Relaxed structures from a DFT study of these cases:
- an O vacancy with added 2 H near the interface of SiO2 on the polar faces of 4H-SiC (model 3)
- an O vacancy near the interface of SiO2 on the polar faces of 4H-SiC (model 3)

They can include metastable forms and reference structures, such as a clean host or a free molecule. Learned potentials proposed many of the starting structures, and made any amorphous part.

A periodic cell (C91H10O61Si119, charge +1, net moment 1 μB), relaxed in r2SCAN:
281
Lattice="11.0972 0 0 -0.4268 11.089 0 -0.2774 0.1456 26.3739" pbc="T T T"
C 4.117 4.506 0.593
C 3.267 7.496 0.576
C 0.029 0.058 0.737
C 8.024 0.795 0.66
C 5.023 1.535 0.686
C 1.956 2.182 0.732
C 10.124 3.017 0.717
C 7.13 3.772 0.662
C 1.15 5.225 0.732
C 6.305 6.717 0.747
C 5.501 9.654 0.665
C 9.292 5.973 0.779
C 0.326 8.179 0.778
C 8.502 8.988 0.806
C 2.411 10.425 0.823
Si 3.713 2.765 1.224
Si 9.758 1.27 1.266
Si 6.732 2.037 1.296
Si 0.714 3.507 1.33
Si 8.84 4.25 1.309
Si 5.844 4.99 1.292
Si 2.86 5.749 1.255
Si 8.02 7.21 1.331
Si 5.005 7.95 1.288
Si 4.187 10.895 1.274
Si -0.114 6.462 1.357
Si 2.019 8.662 1.365
Si 10.217 9.45 1.397
Si 7.165 10.192 1.358
Si 1.605 0.548 1.617
C 9.725 1.28 3.191
C 6.722 2.027 3.188
C 3.717 2.767 3.154
C 0.744 3.502 3.219
C 8.851 4.241 3.205
C 5.855 4.986 3.184
C 2.88 5.737 3.168
C -0.101 6.464 3.24
C 8.012 7.221 3.219
C 5.005 7.947 3.188
C 2.035 8.675 3.25
C 7.161 10.168 3.231
C 4.165 10.895 3.189
C 10.172 9.431 3.274
C 1.609 0.549 3.403
Si 6.296 0.305 3.841
Si 8.433 2.515 3.83
Si 5.433 3.262 3.812
Si 2.455 4.009 3.822
Si 7.571 5.481 3.83
Si 4.58 6.222 3.824
Si 6.718 8.438 3.841
Si 3.34 1.055 3.879
Si 0.303 1.799 3.903
Si 10.558 4.743 3.854
Si 1.606 6.95 3.864
Si 9.72 7.701 3.873
Si 3.74 9.175 3.853
Si 0.761 9.891 3.942
Si 8.872 10.658 3.867
C 6.299 0.298 5.735
C 8.435 2.515 5.73
C 5.44 3.26 5.713
C 2.46 4.005 5.728
C 10.571 4.743 5.748
C 7.576 5.479 5.727
C 4.585 6.221 5.722
C 6.72 8.432 5.736
C 3.738 9.178 5.749
C 3.327 1.05 5.766
C 0.319 1.792 5.782
C 1.61 6.956 5.757
C 9.719 7.699 5.764
C 0.759 9.906 5.814
C 8.867 10.652 5.76
Si 6.722 2.025 6.349
Si 5.865 4.987 6.347
Si 1.611 0.557 6.407
Si 9.712 1.288 6.385
Si 3.74 2.776 6.369
Si 0.757 3.518 6.386
Si 8.863 4.246 6.356
Si 2.888 5.724 6.374
Si -0.094 6.468 6.388
Si 8.007 7.204 6.366
Si 5.014 7.94 6.369
Si 2.042 8.673 6.408
Si 10.143 9.419 6.412
Si 7.155 10.153 6.37
Si 4.171 10.897 6.381
C 6.72 2.022 8.231
C 8.872 4.251 8.238
C 5.861 4.989 8.233
C 8.013 7.206 8.248
C 1.604 0.559 8.301
C 9.716 1.285 8.26
C 3.732 2.776 8.252
C 0.761 3.517 8.276
C 2.882 5.727 8.266
C -0.089 6.478 8.278
C 5.01 7.937 8.257
C 2.036 8.679 8.296
C 10.144 9.424 8.302
C 7.156 10.145 8.258
C 4.162 10.895 8.263
Si 7.156 3.755 8.838
Si 10.989 0.062 8.939
Si 8.011 0.786 8.871
Si 5.004 1.538 8.877
Si 2.041 2.287 8.93
Si 10.15 3.006 8.886
Si 4.154 4.491 8.894
Si 1.182 5.239 8.923
Si 9.3 5.983 8.883
Si 6.308 6.715 8.871
Si 3.308 7.44 8.925
Si 0.331 8.2 8.947
Si 8.443 8.918 8.923
Si 5.445 9.66 8.889
Si 2.459 10.405 8.922
C 8.007 0.777 10.744
C 7.159 3.759 10.699
C 6.316 6.719 10.748
C 10.981 0.072 10.849
C 4.993 1.539 10.76
C 2.042 2.295 10.84
C 10.151 2.998 10.768
C 4.144 4.493 10.786
C 1.175 5.241 10.824
C 9.316 5.989 10.765
C 3.299 7.436 10.832
C 8.452 8.909 10.833
C 5.442 9.655 10.772
C 2.454 10.411 10.815
C 0.336 8.216 10.862
Si 6.72 2.029 11.293
Si 8.874 4.254 11.316
Si 5.871 4.992 11.316
Si 8.02 7.165 11.444
Si 5.021 7.926 11.4
Si 7.153 10.146 11.397
Si 4.169 10.897 11.403
Si 1.604 0.566 11.455
Si 9.669 1.304 11.456
Si 3.759 2.785 11.484
Si 0.737 3.519 11.45
Si 2.871 5.708 11.489
Si -0.089 6.487 11.466
Si 2.05 8.701 11.497
Si 10.143 9.443 11.518
C 6.717 2.007 13.101
C 8.902 4.262 13.131
C 5.856 4.995 13.131
C 1.615 0.587 13.329
C 0.711 3.527 13.347
C 5.031 7.892 13.271
C 7.143 10.121 13.268
C 4.193 10.89 13.285
C 9.619 1.316 13.39
C 2.869 5.687 13.444
C -0.064 6.5 13.372
C 8.028 7.118 13.368
C 2.084 8.723 13.426
C 3.794 2.786 13.461
C 10.149 9.468 13.469
Si 6.324 0.343 13.784
Si 3.359 1.028 13.936
Si 0.261 1.794 13.924
Si 8.279 2.669 13.875
Si 5.647 3.311 13.904
Si 10.505 4.781 13.892
Si 7.536 5.276 13.893
Si 4.635 6.152 13.877
Si 6.742 8.364 13.854
Si 1.643 7.002 14.038
Si 9.715 7.694 14.02
Si 3.856 9.169 13.978
Si 8.778 10.671 14.014
Si 2.401 3.929 14.079
Si 0.801 9.986 14.051
C 7.162 3.744 15.12
O 6.452 0.568 15.397
H 0.187 1.757 15.384
O 10.136 4.923 15.492
O 4.866 5.96 15.486
H 9.707 7.677 15.501
O 6.713 8.275 15.477
O 3.407 0.829 15.556
O 4.227 9.144 15.61
O 8.466 10.695 15.648
O 2.132 3.68 15.706
O 1.72 7.196 15.675
O 0.977 10.206 15.692
H 7.169 3.741 16.205
Si 5.559 8.761 16.508
Si 7.114 11.121 16.468
Si 2.324 0.163 16.561
Si 1.502 3.015 17.102
Si 10.478 4.866 17.066
Si 4.721 6.071 17.085
O 1.487 1.398 17.166
Si 1.834 6.754 17.229
O -0.089 3.366 17.333
O 6.302 9.971 17.292
O 7.913 1.226 17.468
O 0.628 5.766 17.501
O 3.184 5.934 17.492
O 5.243 7.547 17.523
O 5.495 4.868 17.81
O 2.642 10.569 17.809
O 9.314 5.499 18.003
H 2.309 3.533 18.199
O 1.761 7.861 18.4
Si 7.606 1.689 18.965
O 7.048 3.204 19.013
Si 5.721 4.106 19.217
Si 9.6 6.253 19.437
O 10.476 7.634 19.429
Si 2.543 10.54 19.424
O 4.481 3.155 19.634
O 6.529 0.702 19.686
Si 0.873 8.218 19.721
O 8.997 1.627 19.792
O 3.813 9.632 19.895
O 1.131 9.826 19.855
O 8.148 6.655 19.998
O 3.033 0.952 20.056
O 10.394 5.146 20.338
O 5.953 5.215 20.367
O 5.853 7.869 20.494
Si 3.838 2.175 20.764
Si 6.748 6.557 20.788
Si 4.756 8.942 21.017
O 1.332 7.607 21.163
Si 6.272 0.6 21.296
Si 9.043 1.697 21.399
O 5.009 1.525 21.679
O 5.575 10.155 21.735
O 2.917 3.055 21.753
Si 10.343 4.495 21.816
O 9.398 3.19 21.863
O 10.125 0.665 22.002
O 7.596 1.227 21.991
O 3.787 8.148 22.032
O 2.793 5.705 22.092
Si 2.452 7.28 22.285
O 0.685 4.15 22.438
O 7.096 6.416 22.37
Si 2.288 4.26 22.617
O 9.638 5.586 22.759
O 8.732 9.639 23.251
Si 8.25 6.011 23.417
Si 9.495 11.058 23.435
O 2.006 7.601 23.853
O -0.13 11.014 24.109
O 2.696 4.196 24.205
O 8.661 7.281 24.314
Si 8.052 8.744 24.415
O 9.034 0.832 24.468
O 7.768 4.918 24.481
O 6.445 8.623 24.522
O 5.274 4.136 24.6
O 7.143 2.437 24.655
O 3.95 9.124 24.679
O 5.955 11.112 24.657
O 4.078 6.415 24.752
Si 3.163 7.738 25.032
Si 3.911 4.83 25.092
Si 7.59 0.998 25.177
Si 6.757 3.886 25.178
Si 5.378 9.683 25.178
Si 0.806 0.394 25.553
O 1.37 1.967 25.703
O 8.539 9.443 25.785
O 1.752 10.577 25.786
H 4.753 1.662 25.961
H 9.88 3.186 25.992
H 0.82 5.362 26.007
H 6.048 6.862 26.026
H 9.047 6.135 26.064
H 0.045 8.335 26.053

A periodic cell (C91H10O61Si119, charge +2), relaxed in r2SCAN:
281
Lattice="11.0972 0 0 -0.4268 11.089 0 -0.2774 0.1456 26.3739" pbc="T T T"
C 4.117 4.508 0.588
C 3.267 7.499 0.573
C 0.028 0.057 0.734
C 8.023 0.795 0.656
C 5.022 1.536 0.681
C 1.958 2.176 0.721
C 10.125 3.015 0.713
C 7.129 3.773 0.658
C 1.152 5.223 0.727
C 6.304 6.718 0.743
C 5.501 9.655 0.662
C 9.291 5.973 0.775
C 0.326 8.179 0.772
C 8.501 8.987 0.798
C 2.412 10.431 0.814
Si 3.715 2.771 1.22
Si 9.752 1.27 1.262
Si 6.732 2.04 1.291
Si 0.709 3.511 1.328
Si 8.836 4.252 1.305
Si 5.843 4.991 1.286
Si 2.861 5.752 1.251
Si 8.018 7.211 1.327
Si 5.004 7.952 1.284
Si 4.19 10.897 1.271
Si -0.116 6.462 1.352
Si 2.016 8.661 1.362
Si 10.213 9.45 1.393
Si 7.163 10.194 1.353
Si 1.596 0.548 1.617
C 9.725 1.28 3.189
C 6.722 2.027 3.185
C 3.717 2.767 3.15
C 0.745 3.501 3.215
C 8.852 4.241 3.202
C 5.855 4.986 3.181
C 2.881 5.738 3.166
C -0.1 6.464 3.236
C 8.013 7.221 3.216
C 5.005 7.947 3.185
C 2.035 8.676 3.246
C 7.162 10.167 3.227
C 4.165 10.896 3.187
C 10.172 9.43 3.271
C 1.609 0.548 3.401
Si 6.296 0.305 3.837
Si 8.431 2.516 3.827
Si 5.433 3.264 3.809
Si 2.456 4.01 3.82
Si 7.569 5.481 3.827
Si 4.58 6.223 3.821
Si 6.717 8.438 3.838
Si 3.341 1.056 3.876
Si 0.301 1.8 3.902
Si 10.557 4.744 3.851
Si 1.606 6.95 3.862
Si 9.718 7.701 3.87
Si 3.74 9.176 3.85
Si 0.759 9.891 3.941
Si 8.87 10.658 3.865
C 6.3 0.297 5.732
C 8.435 2.515 5.727
C 5.44 3.259 5.71
C 2.461 4.004 5.726
C 10.572 4.742 5.745
C 7.577 5.478 5.725
C 4.586 6.22 5.72
C 6.721 8.431 5.734
C 3.739 9.177 5.747
C 3.328 1.049 5.764
C 0.319 1.792 5.78
C 1.611 6.956 5.754
C 9.719 7.698 5.761
C 0.76 9.905 5.813
C 8.868 10.651 5.758
Si 6.723 2.023 6.346
Si 5.866 4.986 6.345
Si 1.612 0.556 6.407
Si 9.713 1.287 6.383
Si 3.742 2.775 6.368
Si 0.759 3.517 6.386
Si 8.865 4.245 6.354
Si 2.889 5.723 6.373
Si -0.093 6.467 6.387
Si 8.008 7.203 6.364
Si 5.015 7.938 6.367
Si 2.044 8.672 6.407
Si 10.144 9.418 6.412
Si 7.156 10.151 6.368
Si 4.172 10.896 6.379
C 6.72 2.021 8.229
C 8.873 4.25 8.236
C 5.861 4.989 8.232
C 8.013 7.206 8.247
C 1.605 0.559 8.3
C 9.717 1.285 8.26
C 3.732 2.776 8.251
C 0.762 3.516 8.275
C 2.882 5.727 8.265
C -0.088 6.477 8.277
C 5.01 7.936 8.256
C 2.037 8.678 8.295
C 10.145 9.424 8.301
C 7.157 10.144 8.257
C 4.163 10.895 8.261
Si 7.158 3.754 8.837
Si 10.991 0.06 8.941
Si 8.012 0.784 8.871
Si 5.005 1.536 8.877
Si 2.042 2.285 8.932
Si 10.152 3.005 8.887
Si 4.155 4.489 8.895
Si 1.184 5.238 8.925
Si 9.302 5.982 8.884
Si 6.31 6.713 8.872
Si 3.31 7.438 8.927
Si 0.334 8.198 8.949
Si 8.445 8.917 8.925
Si 5.446 9.658 8.889
Si 2.461 10.403 8.924
C 8.007 0.776 10.743
C 7.159 3.759 10.697
C 6.317 6.719 10.748
C 10.981 0.071 10.85
C 4.992 1.539 10.759
C 2.043 2.295 10.841
C 10.152 2.997 10.768
C 4.144 4.493 10.786
C 1.175 5.241 10.825
C 9.317 5.989 10.765
C 3.299 7.435 10.832
C 8.453 8.909 10.834
C 5.442 9.654 10.772
C 2.454 10.411 10.814
C 0.336 8.216 10.862
Si 6.718 2.03 11.296
Si 8.872 4.256 11.319
Si 5.87 4.993 11.319
Si 8.019 7.166 11.448
Si 5.02 7.926 11.404
Si 7.151 10.146 11.401
Si 4.167 10.898 11.407
Si 1.603 0.568 11.46
Si 9.667 1.305 11.461
Si 3.759 2.786 11.49
Si 0.736 3.52 11.456
Si 2.87 5.709 11.495
Si -0.09 6.489 11.472
Si 2.049 8.703 11.502
Si 10.142 9.444 11.524
C 6.719 2.005 13.102
C 8.904 4.259 13.132
C 5.859 4.993 13.132
C 1.616 0.586 13.33
C 0.712 3.526 13.349
C 5.033 7.889 13.272
C 7.144 10.118 13.269
C 4.195 10.888 13.286
C 9.62 1.313 13.39
C 2.87 5.684 13.446
C -0.062 6.5 13.374
C 8.03 7.115 13.37
C 2.086 8.722 13.427
C 3.796 2.785 13.462
C 10.15 9.467 13.47
Si 6.324 0.342 13.79
Si 3.359 1.027 13.943
Si 0.26 1.794 13.931
Si 8.276 2.672 13.883
Si 5.647 3.311 13.91
Si 10.504 4.782 13.9
Si 7.535 5.276 13.901
Si 4.635 6.151 13.886
Si 6.741 8.363 13.861
Si 1.644 7.003 14.047
Si 9.716 7.695 14.029
Si 3.856 9.169 13.985
Si 8.776 10.671 14.021
Si 2.4 3.929 14.09
Si 0.801 9.987 14.059
C 7.16 3.746 15.124
O 6.456 0.57 15.399
H 0.184 1.752 15.391
O 10.128 4.924 15.494
O 4.872 5.956 15.489
H 9.707 7.678 15.508
O 6.714 8.273 15.481
O 3.408 0.825 15.559
O 4.231 9.144 15.611
O 2.132 3.677 15.71
O 1.72 7.199 15.678
O 0.977 10.208 15.695
O 8.466 10.694 15.651
H 7.167 3.742 16.209
Si 5.56 8.76 16.516
Si 7.115 11.124 16.476
Si 2.325 0.163 16.571
Si 1.5 3.017 17.113
Si 10.473 4.866 17.072
Si 4.722 6.068 17.092
O 1.488 1.4 17.167
Si 1.833 6.754 17.235
O -0.093 3.363 17.327
O 6.303 9.972 17.294
O 7.914 1.231 17.469
O 0.628 5.762 17.495
O 3.183 5.932 17.487
O 5.243 7.546 17.526
O 5.497 4.866 17.813
O 2.643 10.566 17.813
O 9.311 5.501 18.004
H 2.305 3.538 18.208
O 1.759 7.86 18.403
Si 7.607 1.692 18.969
O 7.047 3.205 19.015
Si 5.721 4.105 19.223
Si 9.596 6.255 19.44
O 10.473 7.635 19.427
Si 2.542 10.54 19.43
O 4.478 3.154 19.634
O 6.533 0.7 19.686
Si 0.867 8.22 19.722
O 9 1.631 19.792
O 3.812 9.631 19.898
O 1.128 9.827 19.855
O 8.144 6.656 20
O 3.032 0.952 20.058
O 10.392 5.146 20.337
O 5.95 5.214 20.371
O 5.848 7.868 20.497
Si 3.84 2.174 20.766
Si 6.745 6.558 20.79
Si 4.754 8.942 21.021
O 1.327 7.607 21.164
Si 6.275 0.598 21.296
Si 9.044 1.7 21.398
O 5.013 1.525 21.679
O 5.574 10.154 21.74
O 2.92 3.053 21.758
Si 10.342 4.496 21.815
O 9.394 3.193 21.867
O 10.13 0.67 22.001
O 7.601 1.222 21.993
O 3.783 8.151 22.037
O 2.793 5.705 22.093
Si 2.449 7.28 22.281
O 0.684 4.148 22.438
O 7.095 6.419 22.373
Si 2.285 4.259 22.613
O 9.641 5.588 22.76
O 8.728 9.64 23.247
Si 8.252 6.014 23.414
Si 9.495 11.057 23.426
O 2.003 7.598 23.854
O -0.13 11.006 24.106
O 2.691 4.198 24.206
O 8.663 7.282 24.317
Si 8.051 8.743 24.408
O 9.042 0.829 24.472
O 7.77 4.925 24.485
O 6.444 8.624 24.524
O 5.273 4.132 24.598
O 7.15 2.439 24.653
O 3.946 9.129 24.68
O 5.954 11.115 24.655
O 4.084 6.417 24.753
Si 3.164 7.738 25.022
Si 3.911 4.831 25.082
Si 7.593 0.998 25.167
Si 6.759 3.889 25.169
Si 5.377 9.686 25.17
Si 0.799 0.391 25.546
O 1.378 1.964 25.705
O 8.539 9.442 25.783
O 1.759 10.592 25.787
H 4.752 1.664 25.955
H 9.88 3.185 25.988
H 0.822 5.36 26.001
H 6.047 6.863 26.021
H 0.043 8.335 26.047
H 9.044 6.137 26.059

A periodic cell (C91H10O61Si119), relaxed in r2SCAN:
281
Lattice="11.0972 0 0 -0.4268 11.089 0 -0.2774 0.1456 26.3739" pbc="T T T"
C 4.112 4.496 0.592
C 3.262 7.485 0.575
C 0.027 0.052 0.735
C 8.021 0.788 0.658
C 5.019 1.526 0.686
C 1.948 2.184 0.74
C 10.119 3.012 0.716
C 7.125 3.765 0.661
C 1.143 5.221 0.732
C 6.302 6.709 0.746
C 5.497 9.645 0.663
C 9.287 5.967 0.779
C 0.322 8.173 0.779
C 8.499 8.983 0.808
C 2.405 10.41 0.829
Si 3.705 2.752 1.223
Si 9.761 1.263 1.262
Si 6.727 2.028 1.296
Si 0.716 3.497 1.323
Si 8.839 4.242 1.308
Si 5.839 4.982 1.291
Si 2.855 5.739 1.253
Si 8.019 7.204 1.331
Si 5.001 7.941 1.287
Si 4.178 10.885 1.27
Si -0.115 6.456 1.355
Si 2.018 8.658 1.362
Si 10.219 9.446 1.395
Si 7.163 10.184 1.357
Si 1.614 0.544 1.608
C 9.721 1.275 3.188
C 6.718 2.021 3.186
C 3.713 2.76 3.153
C 0.738 3.497 3.218
C 8.846 4.235 3.203
C 5.85 4.979 3.182
C 2.875 5.729 3.166
C -0.106 6.458 3.24
C 8.008 7.215 3.217
C 5 7.94 3.185
C 2.03 8.665 3.249
C 7.156 10.162 3.229
C 4.16 10.887 3.186
C 10.168 9.425 3.272
C 1.605 0.542 3.398
Si 6.292 0.297 3.837
Si 8.431 2.508 3.826
Si 5.428 3.255 3.809
Si 2.45 4 3.817
Si 10.556 4.735 3.85
Si 7.568 5.473 3.826
Si 4.575 6.214 3.82
Si 6.714 8.431 3.837
Si 3.734 9.167 3.85
Si 3.335 1.047 3.875
Si 0.302 1.792 3.896
Si 1.602 6.942 3.861
Si 9.717 7.695 3.869
Si 0.759 9.885 3.935
Si 8.871 10.652 3.862
C 6.294 0.293 5.732
C 8.43 2.51 5.726
C 5.435 3.253 5.711
C 2.455 3.998 5.724
C 10.566 4.737 5.745
C 7.571 5.473 5.724
C 4.58 6.214 5.719
C 6.715 8.426 5.732
C 3.733 9.171 5.746
C 3.322 1.043 5.763
C 0.314 1.786 5.777
C 1.605 6.948 5.755
C 9.713 7.693 5.761
C 0.755 9.899 5.809
C 8.862 10.646 5.756
Si 6.717 2.02 6.344
Si 5.859 4.982 6.341
Si 1.604 0.552 6.4
Si 9.707 1.283 6.378
Si 3.735 2.771 6.363
Si 0.751 3.512 6.38
Si 8.858 4.24 6.351
Si 2.881 5.718 6.369
Si -0.101 6.462 6.382
Si 8.001 7.198 6.36
Si 5.008 7.934 6.363
Si 2.035 8.667 6.402
Si 10.137 9.414 6.405
Si 7.15 10.147 6.364
Si 4.165 10.892 6.376
C 6.716 2.015 8.228
C 3.728 2.769 8.247
C 8.867 4.244 8.234
C 5.857 4.982 8.229
C 8.008 7.2 8.244
C 1.6 0.552 8.295
C 9.712 1.279 8.256
C 0.757 3.51 8.271
C 2.877 5.72 8.262
C -0.094 6.471 8.274
C 5.005 7.931 8.253
C 2.031 8.672 8.291
C 10.14 9.418 8.296
C 7.152 10.139 8.253
C 4.158 10.889 8.259
Si 7.15 3.75 8.831
Si 10.983 0.057 8.93
Si 8.005 0.781 8.863
Si 4.999 1.534 8.87
Si 2.035 2.281 8.921
Si 10.144 3 8.878
Si 4.148 4.486 8.886
Si 1.176 5.233 8.914
Si 9.294 5.977 8.876
Si 6.303 6.709 8.863
Si 3.302 7.435 8.917
Si 0.325 8.194 8.938
Si 8.437 8.913 8.914
Si 5.44 9.655 8.881
Si 2.453 10.4 8.914
C 8.003 0.771 10.739
C 7.154 3.752 10.694
C 6.311 6.712 10.742
C 10.977 0.066 10.843
C 4.99 1.532 10.755
C 2.038 2.288 10.834
C 10.146 2.992 10.762
C 4.14 4.486 10.78
C 1.17 5.235 10.819
C 9.311 5.981 10.759
C 3.295 7.429 10.826
C 8.447 8.903 10.827
C 5.438 9.649 10.767
C 2.45 10.404 10.809
C 0.331 8.209 10.857
Si 6.717 2.02 11.284
Si 8.872 4.245 11.307
Si 5.869 4.983 11.307
Si 1.601 0.558 11.444
Si 9.667 1.296 11.444
Si 0.734 3.51 11.438
Si 8.017 7.157 11.432
Si 5.019 7.918 11.389
Si 7.151 10.138 11.386
Si 4.166 10.889 11.392
Si 3.756 2.776 11.472
Si 2.868 5.7 11.476
Si -0.093 6.479 11.455
Si 2.047 8.693 11.485
Si 10.14 9.436 11.506
C 6.712 2.001 13.095
C 8.897 4.257 13.125
C 5.851 4.989 13.124
C 1.61 0.58 13.322
C 0.707 3.521 13.339
C 5.027 7.886 13.264
C 7.138 10.116 13.262
C 4.188 10.884 13.278
C 9.615 1.31 13.383
C 2.864 5.681 13.437
C -0.069 6.494 13.365
C 8.022 7.113 13.36
C 2.079 8.716 13.42
C 3.788 2.78 13.454
C 10.144 9.461 13.462
Si 6.32 0.337 13.772
Si 6.739 8.358 13.841
Si 3.356 1.021 13.924
Si 0.258 1.787 13.912
Si 8.277 2.661 13.863
Si 5.643 3.303 13.893
Si 10.501 4.773 13.879
Si 7.532 5.269 13.88
Si 4.631 6.146 13.864
Si 1.638 6.994 14.026
Si 9.711 7.687 14.008
Si 3.851 9.162 13.966
Si 0.796 9.979 14.039
Si 8.774 10.665 14.001
Si 2.397 3.922 14.065
C 7.159 3.736 15.111
O 6.443 0.558 15.39
H 0.186 1.752 15.374
O 3.403 0.825 15.548
O 10.14 4.915 15.486
O 4.857 5.955 15.477
H 9.703 7.669 15.49
O 6.71 8.27 15.468
O 4.221 9.136 15.604
O 8.462 10.69 15.641
O 2.13 3.677 15.699
O 1.716 7.186 15.668
O 0.973 10.199 15.685
H 7.166 3.733 16.196
Si 2.32 0.157 16.549
Si 5.554 8.754 16.495
Si 7.108 11.113 16.455
Si 1.502 3.008 17.089
Si 10.478 4.86 17.057
Si 4.716 6.066 17.073
O 1.486 1.391 17.163
Si 1.83 6.748 17.219
O -0.087 3.361 17.332
O 6.298 9.962 17.285
O 7.904 1.216 17.463
O 0.623 5.763 17.502
O 3.181 5.931 17.49
O 5.241 7.54 17.515
O 5.488 4.861 17.802
O 2.637 10.563 17.801
O 9.313 5.49 17.998
H 2.31 3.524 18.188
O 1.758 7.856 18.393
Si 7.598 1.68 18.958
O 7.042 3.196 19.008
Si 5.716 4.101 19.208
Si 9.599 6.244 19.431
O 10.474 7.627 19.425
Si 2.539 10.534 19.413
O 4.476 3.15 19.63
O 6.517 0.697 19.68
Si 0.872 8.21 19.715
O 8.988 1.615 19.787
O 1.127 9.82 19.847
O 3.808 9.626 19.888
O 3.027 0.946 20.047
O 8.146 6.648 19.991
O 10.392 5.139 20.335
O 5.95 5.211 20.356
O 5.853 7.865 20.486
Si 3.83 2.17 20.758
Si 6.746 6.551 20.781
Si 4.752 8.935 21.01
O 1.331 7.603 21.157
Si 6.264 0.595 21.291
Si 9.036 1.687 21.395
O 4.998 1.518 21.674
O 2.907 3.049 21.744
O 5.569 10.149 21.727
Si 10.338 4.488 21.813
O 9.396 3.181 21.851
O 10.114 0.653 21.998
O 7.585 1.227 21.983
O 3.785 8.137 22.02
O 2.785 5.697 22.084
Si 2.449 7.273 22.285
O 0.68 4.144 22.434
O 7.091 6.406 22.362
Si 2.283 4.253 22.617
O 9.628 5.577 22.751
O 8.73 9.632 23.249
Si 8.241 6.003 23.416
Si 9.492 11.052 23.439
O 2.003 7.596 23.847
O -0.134 11.016 24.105
O 2.695 4.187 24.199
O 8.655 7.275 24.304
Si 8.048 8.739 24.415
O 9.021 0.83 24.457
O 7.759 4.906 24.472
O 6.441 8.616 24.513
O 5.269 4.132 24.596
O 7.131 2.428 24.652
O 4.066 6.405 24.744
O 3.95 9.111 24.671
O 5.95 11.102 24.653
Si 3.156 7.732 25.038
Si 3.906 4.822 25.098
Si 7.582 0.991 25.18
Si 6.749 3.877 25.182
Si 5.374 9.674 25.181
Si 0.814 0.39 25.554
O 1.355 1.965 25.692
O 8.533 9.437 25.782
O 1.738 10.546 25.777
H 4.748 1.654 25.961
H 9.876 3.181 25.991
H 0.812 5.36 26.006
H 6.043 6.854 26.024
H 9.046 6.127 26.064
H 0.044 8.33 26.055
